Simulation summary

formula	system	method	remark	result
amorphous In-Ga oxide (In:Ga = 3:1)	Ga atom (bonded to 5 O at 1.87 to 2.07 Å), defect-free, quenched sample 5	HSE06 on r2SCAN geometries	such values missed their lab check; a learned potential made the glass	⁷¹Ga QCC (C_Q) -25.6 MHz
amorphous In-Ga-Zn oxide (In:Ga:Zn = 2:3:1)	Ga atom (bonded to 4 O; 3.99 Å from the defect) at an O vacancy holding one H (charge +1; as H on metal; the missing O was bonded to 1 In and 2 Ga; nearest metals Ga at 1.6 Å, In at 2.5 Å, Ga at 2.8 Å, Ga at 2.8 Å and In at 3.2 Å)	r²SCAN	such values missed their lab check; a learned potential made the glass; includes a lasting rearrangement of the glass	⁷¹Ga QCC (C_Q) 8.5 MHz; EFG tensor asymmetry 0.81
non-crystalline In–Ga–Zn oxide with [In]:[Ga]:[Zn] = 1:2:1	Ga atom (bonded to 4 O; 2.70 Å from the defect) at interstitial H (charge -1; as H on metal; nearest metals Ga at 1.6 Å, Ga at 2.7 Å, Zn at 2.7 Å, Zn at 3.0 Å and Zn at 3.3 Å)	HSE06 on r2SCAN geometries	such values missed their lab check; a learned potential made the glass; usually not the lowest form at this charge	⁷¹Ga QCC (C_Q) 17.7 MHz
amorphous oxide of Ga and Zn in the atomic ratio 1:2	Ga atom (neighbours O at 1.89, 1.96, 1.98 and 2.08 Å; H at 1.63 Å; nearest metal Ga at 2.96 Å; 1.63 Å from the defect) at an O vacancy with one H 3.9 Å away (charge -1; as H on metal; the missing O was bonded to 1 Ga and 3 Zn; the metals nearest to the vacant site are Zn at 1.5 Å, Zn at 1.6 Å, Zn at 1.8 Å, Zn at 2.0 Å and Zn at 3.3 Å)	r²SCAN	such values missed their lab check; a learned potential made the glass; metals trap two of the electrons, and in HSE06 such forms are almost never as stable as charge +1	⁷¹Ga QCC (C_Q) -25.6 MHz; EFG tensor asymmetry 0.62
amorphous oxide of Ga and Zn in the atomic ratio 2:1	Ga atom (bonded to 4 O; 3.51 Å from the defect) at an O vacancy (charge +2; the missing O was bonded to 2 Ga and 1 Zn; nearest metals Ga at 1.8 Å, Zn at 2.3 Å, Ga at 2.4 Å, Ga at 3.1 Å and Ga at 3.1 Å)	LAK on r2SCAN geometries	such values missed their lab check; a learned potential made the glass	⁷¹Ga QCC (C_Q) 27.4 MHz
amorphous oxide of In and Ga in the atomic ratio 1:5	Ga atom (bonded to 4 O; 3.24 Å from the defect) at an O vacancy with two H 4.0 and 5.8 Å away (charge +2; as one H on metal and a hydroxyl; the missing O was bonded to 3 Ga; the metals nearest to the vacant site are Ga at 2.1 Å, Ga at 2.2 Å, Ga at 2.6 Å, Ga at 2.8 Å and Ga at 3.0 Å)	r²SCAN	such values missed their lab check; a learned potential made the glass; includes a lasting rearrangement of the glass	⁷¹Ga QCC (C_Q) -13.4 MHz; EFG tensor asymmetry 0.47
amorphous oxide of Ga and Zn in the atomic ratio 5:1	Ga atom (bonded to 5 O; 3.96 Å from the defect) at an O vacancy holding two H (charge +2; as one H on metal and a hydroxyl; the missing O was bonded to 2 Ga and 1 Zn; nearest metals Ga at 1.8 Å, Ga at 2.1 Å, Zn at 2.5 Å, Ga at 2.9 Å and Ga at 3.1 Å)	HSE06 on r2SCAN geometries	such values missed their lab check; a learned potential made the glass; the sign means little, as η is near 1	⁷¹Ga QCC (C_Q) -19.8 MHz
amorphous Ga2O3 (a-Ga2O3)	Ga atom (bonded to 4 O; to 5 O without the defect; 2.33 Å from the defect) at an O vacancy (charge 0; the missing O was bonded to 3 Ga; nearest metals Ga at 1.4 Å, Ga at 1.7 Å, Ga at 2.3 Å, Ga at 3.0 Å and Ga at 3.6 Å)	HSE06 on r2SCAN geometries	such values missed their lab check; a learned potential made the glass	⁷¹Ga QCC (C_Q) 14.5 MHz
amorphous In-Ga-Zn oxide (In:Ga:Zn = 3:1:1)	Ga atom (bonded to 5 O; to 6 O without the defect; 2.26 Å from the defect) at an O vacancy (charge 0; the missing O was bonded to 1 In and 2 Ga; nearest metals In at 1.4 Å, Ga at 1.8 Å, Ga at 2.3 Å, In at 3.5 Å and In at 3.5 Å)	r²SCAN	such values missed their lab check; a learned potential made the glass; it may ionize in a larger cell	⁷¹Ga QCC (C_Q) 19.2 MHz; EFG tensor asymmetry 0.28
non-crystalline In–Ga–Zn oxide with [In]:[Ga]:[Zn] = 3:2:1	Ga atom (neighbours O at 1.81, 1.88 and 1.92 Å; H at 1.53 Å; nearest metal Zn at 2.75 Å; 1.53 Å from the defect) at an O vacancy with two H 2.1 and 4.1 Å away (charge +2; as one H on metal and a hydroxyl; the missing O was bonded to 1 In and 2 Ga; the metals nearest to the vacant site are Ga at 2.4 Å, In at 2.5 Å, Ga at 2.6 Å, In at 3.2 Å and In at 3.3 Å)	r²SCAN	such values missed their lab check; a learned potential made the glass	⁷¹Ga QCC (C_Q) -33.5 MHz; EFG tensor asymmetry 0.71
amorphous InGaZnO4 quenched at 3 K/ps	Ga atom (bonded to 4 O; 3.06 Å from the defect) at an O vacancy with one H 2.2 Å away (charge -1; as H on metal; the missing O was bonded to 2 Ga and 1 Zn; the metals nearest to the vacant site are Ga at 1.6 Å, Ga at 1.6 Å, Zn at 2.1 Å, Ga at 3.2 Å and Zn at 3.4 Å)	r²SCAN	such values missed their lab check; a learned potential made the glass; metals trap two of the electrons, and in HSE06 such forms are almost never as stable as charge +1; the sign means little, as η is near 1	⁷¹Ga QCC (C_Q) -14.5 MHz; EFG tensor asymmetry 0.92
non-crystalline In–Ga–Zn oxide with [In]:[Ga]:[Zn] = 1:4:1	Ga atom (bonded to 6 O at 1.84 to 2.12 Å), defect-free, quenched sample 8	r²SCAN	such values missed their lab check; a learned potential made the glass	⁷¹Ga QCC (C_Q) -26.1 MHz; EFG tensor asymmetry 0.13
amorphous oxide of In and Ga in the atomic ratio 1:1	Ga atom (bonded to 4 O; 3.93 Å from the defect) at an O vacancy with one H 3.4 Å away (charge -1; as H on metal; the missing O was bonded to 3 In and 1 Ga; the metals nearest to the vacant site are In at 1.5 Å, In at 2.0 Å, Ga at 2.2 Å, In at 3.3 Å and Ga at 3.6 Å)	LAK on r2SCAN geometries	such values missed their lab check; a learned potential made the glass; metals trap two of the electrons, and in HSE06 such forms are almost never as stable as charge +1	⁷¹Ga QCC (C_Q) -11.0 MHz
amorphous oxide of In and Ga in the atomic ratio 1:2	Ga atom (bonded to 4 O; 3.25 Å from the defect) at interstitial H (charge -1; as a hydroxyl; nearest metals Ga at 2.5 Å, In at 2.7 Å, Ga at 3.1 Å, In at 3.2 Å and Ga at 3.2 Å)	r²SCAN	such values missed their lab check; a learned potential made the glass; the structure isn't a minimum in HSE06; metals trap two of the electrons, and in HSE06 such forms are almost never as stable as charge +1; includes a lasting rearrangement of the glass; the sign means little, as η is near 1	⁷¹Ga QCC (C_Q) -12.7 MHz; EFG tensor asymmetry 0.96
amorphous oxide of Ga and Zn in the atomic ratio 1:1	Ga atom (bonded to 4 O at 1.81 to 1.93 Å), defect-free, quenched sample 7	r²SCAN	such values missed their lab check; a learned potential made the glass	⁷¹Ga QCC (C_Q) 17.3 MHz; EFG tensor asymmetry 0.30
amorphous In-Ga-Zn oxide (In:Ga:Zn = 4:2:3)	Ga atom (neighbours O at 1.82, 1.87 and 1.89 Å; H at 1.58 Å; nearest metal Zn at 3.20 Å; 1.58 Å from the defect) at an O vacancy with one H 3.4 Å away (charge -1; as H on metal; the missing O was bonded to 1 In, 1 Ga and 2 Zn; the metals nearest to the vacant site are In at 1.4 Å, In at 2.1 Å, In at 2.1 Å, Zn at 3.0 Å and Ga at 3.4 Å)	r²SCAN	such values missed their lab check; a learned potential made the glass; metals trap two of the electrons, and in HSE06 such forms are almost never as stable as charge +1	⁷¹Ga QCC (C_Q) 17.4 MHz; EFG tensor asymmetry 0.66